Simulation summary

[r2SCAN+U] Ni2MnFe3P6O24 (space group R3, No. 146): formation energy per atom = -2.1 eV atom⁻¹
[r2SCAN+rVV10] HgNa2GeS4 (space group I-4, No. 82): electron DOS effective mass = 0.31 m₀, effective density of states in the conduction band at 300 K = 4.4e+18 per cm³, energy separation between the two lowest conduction bands = 1.61 eV, hole effective mass mh* = 2.0 m₀, mdh* = 3.2 m₀, effective DOS Nv (T = 300 K) = 1.5e+20 per cm³
[r2SCAN shifted to the HSE06 gap] Na2CuF4 (space group P21/c): threshold energy for direct absorption of 1 per micrometer = 5.03 eV, calculated absorption edge offset above Eg = 0.07 eV, threshold energy for direct absorption of 10 per micrometer = 7.80 eV, α at 589 nm (direct transitions only) = 0.00 per μm, maximum theoretical PV efficiency for a 0.5-micrometer-thick absorber (direct absorption only) = 0.0 %
[r2SCAN+rVV10] La2OSe2 (space group Pnma): average QTAIM atomic volume of La = 20.9 Å3, average QTAIM atomic volume of O = 13.5 Å3, average QTAIM atomic volume of Se = 35.2 Å3
[r2SCAN meta-GGA] PtRh2Ni (space group I-4m2, No. 119): Ni 3d orbital occupancy per atom = 8.7, normalized first moment of the occupied Ni 3d projected density of states about EF = -2.08 eV, Rh 4d orbital occupancy per atom = 8.2, normalized first moment of the occupied Rh 4d projected density of states about EF = -3.00 eV, Pt 5d orbital occupancy per atom = 8.9, normalized first moment of the occupied Pt 5d projected density of states about EF = -3.97 eV
[r2SCAN meta-GGA] FeGdKO3 (space group Cmcm, No. 63), recoil-free γ-ray resonance absorption by gadolinium-155: Gd Mössbauer isomer shift with respect to a source in SmPd3 = 0.50 mm/s, electric quadrupole interaction parameter eQV_zz for gadolinium = 9.88 mm/s, Vzz(Gd) = 22.5 ×10²¹ V/m², electric field gradient asymmetry η at the gadolinium nucleus = 0.22
[r2SCAN meta-GGA] BiBaO2F (space group P21/m, No. 11): bulk modulus B0 = 34 GPa
[r2SCAN+rVV10] Hf2CuCs3Te10 (space group P-1, No. 2): energy spacing of the two uppermost valence bands = 0.00 eV
[r2SCAN+rVV10] Cs2LiEuBr6 (space group Fm-3m): largest sphere-integrated spin magnetic moment = 6.25 Bohr magnetons
[r2SCAN meta-GGA] Pd6Ge2Si (space group P-62m, No. 189): ε2^inter(0.5 eV) = 28, ε2^inter(0.75 eV) = 18, ε2^inter(1 eV) = 16, ε2^inter(1.25 eV) = 22, ε2^inter(1.5 eV) = 22, ε2^inter(2 eV) = 21
[r2SCAN meta-GGA] YNi3B (space group Imma): ε2^inter(3 eV) = 10, ε2^inter(5 eV) = 6.5
[r2SCAN meta-GGA] ZnIrRhMg (space group F-43m, No. 216): spectral reflectance R(λ) at 450 nm = 47 %, spectral reflectance R(λ) at 550 nm = 49 %, spectral reflectance R(λ) at 633 nm = 55 %, spectral reflectance R(λ) at 650 nm = 58 %
[r2SCAN+rVV10] TaBS (space group P-3m1, No. 164): CIELAB lightness L* = 69, CIELAB red-green coordinate a* = 2, CIE b* = 0.00, C*ab = 2
[r2SCAN meta-GGA] Fe3Pd2Pt (space group Cmmm): elastic modulus c11 = 250 GPa, elastic modulus c12 = 173 GPa, elastic modulus c13 = 147 GPa, elastic modulus c22 = 250 GPa, elastic modulus c23 = 149 GPa, elastic modulus c33 = 287 GPa
[r2SCAN meta-GGA] Ga4K2O7 (space group P-31m, No. 162): mean net atomic charge of K from Bader analysis = 0.84 e, mean net atomic charge of Ga from Bader analysis = 1.95 e, mean net atomic charge of O from Bader analysis = -1.35 e
[r2SCAN meta-GGA] RhU2C2 (space group I4/mmm, No. 139): 6d-projected local density of states at the Fermi level per eV per uranium atom = 0.22, 5f-projected local density of states at the Fermi level per eV per uranium atom = 1.33, 4d-projected local density of states at the Fermi level per eV per rhodium atom = 0.17, 2p-projected local density of states at the Fermi level per eV per carbon atom = 0.076
[r2SCAN meta-GGA] GaHf (space group Cmcm, No. 63) (remark: metallic, and in good metals electrons carry most of the heat): B/G = 1.62, longitudinal elastic wave velocity (vl) = 4.65 km s⁻¹, transverse wave speed cT = 2.71 km s⁻¹, Debye velocity = 3.00 km s⁻¹, TD = 338 K, glass limit of κ_lat = 0.80 W/m-K
[r2SCAN+rVV10] C15H13NO (space group Cc, No. 9): calculated band-gap energy = 3.0 eV
[r2SCAN+U] NiK2P2O6 (space group R-3m, No. 166): average QTAIM atomic volume of K = 17.3 Å3, average QTAIM atomic volume of Ni = 9.0 Å3, average QTAIM atomic volume of P = 5.2 Å3, average QTAIM atomic volume of O = 14.7 Å3
[r2SCAN+rVV10] C4H4AgN3O2 (space group Pca21, No. 29): formation energy per atom = -0.2 eV atom⁻¹
[r2SCAN meta-GGA] L12 Ir3Sc (space group Pm-3m, No. 221): elastic modulus c11 = 358 GPa, elastic modulus c12 = 219 GPa, elastic modulus c44 = 179 GPa
[r2SCAN meta-GGA] Mg5Rh4In (space group P4/mmm): formation energy per atom = -0.4 eV atom⁻¹
[r2SCAN+rVV10 shifted to the HSE06 gap] C18H12N6O4Zn (space group C2, No. 5): refractive index for 589 nm light polarised at an angle of 19° to the a-axis = 1.55, index of refraction at 589 nm for light polarized 15° from the c-axis = 1.96, real part of the refractive index for E ∥ b at 589 nm = 1.97
[r2SCAN+rVV10] HfCuRbTeS2 (space group Cmcm, No. 63): average QTAIM atomic volume of Rb = 28.3 Å3, average QTAIM atomic volume of Cu = 13.5 Å3, average QTAIM atomic volume of Hf = 13.2 Å3, average QTAIM atomic volume of Te = 37.4 Å3, average QTAIM atomic volume of S = 30.4 Å3